optB88-vdW gives Ta4VMo in I4/mmm (remark: doubtful: it includes the strain energy of another functional's geometry) an E_mix (ref. Ta2Mo and Ta2V, both P4/mmm) of 3.396 meV per atom.